We ran HSE06 on Al$_2$BiLaO$_6$ in No. 146 and found that its computed direct gap E$_g$^dir is 4.72 eV.